Computed values

We ran LAK on ZrGa3 [Pm-3m] (remark: doubtful) and found that its DOS near EF (about ±0.2 eV) is 0.458 states/eV per atom and its average electron speed at the Fermi level is 7.459 10⁵ m/s. When CdPbTe2 [R-3m, no. 166] is calculated with DFT (PBE) (remark: doubtful), the DOS near EF (about ±0.2 eV) is 0.098 states/eV per atom. We ran PBE+D3(BJ) on TiZrSe4 [P2/m, no. 10] ((100) in-plane biaxial strain of +1%) (remark: doubtful) and found that its DOS near EF (about ±0.2 eV) is 0.200 states/eV per atom. When TaOsAgZn [P4mm] (at 8 GPa) is calculated with revTPSS, the DOS near EF (about ±0.2 eV) is 0.494 states/eV per atom and the average electron speed at the Fermi level is 4.036 10⁵ m/s. We ran RPBE on NbMoS4 [P-6m2, no. 187] (+2.4% equibiaxial strain in (0001), other strain components zero) and found that its DOS near EF (about ±0.2 eV) is 0.459 states/eV per atom. When CSi7 [Cm, no. 8] is calculated with DFT (PBE), the DOS near EF (about ±0.2 eV) is 0.045 states/eV per atom. When V4HCl [P-1, no. 2] is calculated with DFT (PBE), the DOS near EF (about ±0.2 eV) is 0.725 states/eV per atom. We ran DFT (PBE) on GaInAs2N4 [P3m1, no. 156] and found that its DOS near EF (about ±0.2 eV) is 0.128 states/eV per atom, its G_Hill is 26.95 GPa, its Hill-averaged Young's modulus is 74.69 GPa, its elastic stiffness c11 is 149.3 GPa, its elastic stiffness c12 is 131.1 GPa and its elastic stiffness c13 is 63.04 GPa. Measurements on MnSb (P63/mmc) find an ordered moment of 3.3 μB (NiAs type, powder, for Mn, 293 K, magnetic form factor extrapolated to zero scattering vector, neutron diffraction). When hexagonal manganese antimonide is calculated with revPBE (remark: not the ground state), the DOS near EF (about ±0.2 eV) is 0.940 states/eV per atom, the average electron speed at the Fermi level is 3.759 10⁵ m/s and the largest local magnetic moment (spin contribution) is 3.215 μ_B. When Mo3HfN4 [P2/m, no. 10] ((001) in-plane biaxial strain of -3%) is calculated with DFT (PBEsol), the DOS near EF (about ±0.2 eV) is 0.422 states/eV per atom. When Cr2WTiC2 [P4mm, no. 99] (uniaxially strained by -0.75% along [110]) is calculated with vdW-DF-cx, the DOS near EF (about ±0.2 eV) is 0.598 states/eV per atom. We ran DFT (PBE) on Nb2S2SeTe [P3m1, no. 156] (fixed Mo2S2SeTe cell) and found that its DOS near EF (about ±0.2 eV) is 1.069 states/eV per atom. When PtLiF6 [R-3, no. 148] (uniaxially strained by +1% along [0001]) is calculated with DFT (PBE), the DOS near EF (about ±0.2 eV) is 1.015 states/eV per atom, the elastic strain energy is 0.100 meV/atom and the uniaxial normal stress (compression negative) is 0.364 GPa. When RbGaTe2 [P63/mmc] is calculated with DFT (PBEsol) (remark: doubtful), the DOS near EF (about ±0.2 eV) is 0.216 states/eV per atom. When calcium (Ca) [P63/mmc, no. 194] is calculated with DFT (PBEsol), the DOS near EF (about ±0.2 eV) is 1.297 states/eV per atom and the average electron speed at the Fermi level is 2.905 10⁵ m/s. When AlPSe3 [R-3, no. 148] is calculated with vdW-DF-cx, the DOS near EF (about ±0.2 eV) is 0.584 states/eV per atom. When W2VCN2 [Amm2, no. 38] is calculated with DFT (PBEsol), the DOS near EF (about ±0.2 eV) is 0.341 states/eV per atom. We ran rev-vdW-DF2 on Zr3Ti2N5 [C2/m] and found that its DOS near EF (about ±0.2 eV) is 0.407 states/eV per atom. When Al2CuCo [P4/mmm, no. 123] (at a pressure of 8 GPa) is calculated with r2SCAN meta-GGA, the DOS near EF (about ±0.2 eV) is 0.263 states/eV per atom, the average electron speed at the Fermi level is 7.846 10⁵ m/s, the degree of spin polarisation around EF is 6.94 % and the largest local magnetic moment (spin contribution) is 0.711 μ_B. We ran MS2 on SnGe [Fmmm, no. 69] (+1.5% shear deformation between [010] and [100]) and found that its DOS near EF (about ±0.2 eV) is 0.364 states/eV per atom, its elastic strain energy is 0.519 meV/atom and its τ is 0.493 GPa. When NiPtGe3 [P3m1, no. 156] is calculated with DFT (PBEsol), the DOS near EF (about ±0.2 eV) is 0.485 states/eV per atom. When GaCu3N [Pm-3m, no. 221] (at a pressure of 10 GPa) is calculated with DFT (PBE), the DOS near EF (about ±0.2 eV) is 0.369 states/eV per atom. We ran DFT (PBEsol) on Sn2GeSi2 [R3m, no. 160] ((0001) in-plane biaxial strain of +1%) and found that its DOS near EF (about ±0.2 eV) is 0.041 states/eV per atom, its elastic strain energy is 2.123 meV/atom and its avg. in-plane stress (+ = tension) is 1.356 GPa. When Ti3V3GeSi2 [P-62m] (on the lattice of Ti3Co3GeSi2) is calculated with WC, the DOS near EF (about ±0.2 eV) is 0.944 states/eV per atom. We ran r2SCAN meta-GGA on Al8YRb [C2/m, no. 12] ((010) in-plane biaxial strain of +1.5%) and found that its DOS near EF (about ±0.2 eV) is 0.236 states/eV per atom. We ran DFT (PBE) on Cu4ScY3 [Im-3m, no. 229] ((111) in-plane biaxial strain of -1%) and found that its DOS near EF (about ±0.2 eV) is 0.652 states/eV per atom, its elastic strain energy is 1.757 meV/atom and its avg. in-plane stress (+ = tension) is -1.422 GPa. When Sn2CuCo [P-3m1, no. 164] ((11-20) in-plane biaxial strain of -1.6%) is calculated with optB86b-vdW, the DOS near EF (about ±0.2 eV) is 0.633 states/eV per atom, the average electron speed at the Fermi level is 5.524 10⁵ m/s, the elastic strain energy is 4.535 meV/atom and the avg. in-plane stress (+ = tension) is -2.525 GPa. We ran DFT (PBE) on SnGaCuAg5 [Pmm2, no. 25] (uniaxially strained by -0.75% along [100]) and found that its DOS near EF (about ±0.2 eV) is 0.268 states/eV per atom, its elastic strain energy is 0.317 meV/atom and its uniaxial normal stress (compression negative) is -0.640 GPa. We ran r2SCAN meta-GGA on Au3Sb2Sn [Cmmm, no. 65] and found that its DOS near EF (about ±0.2 eV) is 0.427 states/eV per atom. When Si4GeSn3 [Cm, no. 8] is calculated with r2SCAN meta-GGA, the DOS near EF (about ±0.2 eV) is 0.014 states/eV per atom. When PbSnGe2 [P-4m2, no. 115] (-1.5% equibiaxial strain in (110), other strain components zero) is calculated with DFT (PBEsol) (remark: doubtful), the DOS near EF (about ±0.2 eV) is 0.093 states/eV per atom. When Pt4GeSi3 [Pm, no. 6] (+1.6% strain along [010], no Poisson relaxation) is calculated with rSCAN, the DOS near EF (about ±0.2 eV) is 0.232 states/eV per atom.